DFT results

rhombohedral BeZn₃Al₄Sb₄Te₄ [R3m] / r2SCAN+rVV10 / volume per atom 28.0 Å3/atom
Si3As4O12 [C2] / r2SCAN+rVV10 / volume per atom 14.4 Å3/atom